First-principles data

When orthorhombic BeGeP2 (Pmc2_1) is calculated with r²SCAN, the formation energy is -0.3 eV per atom.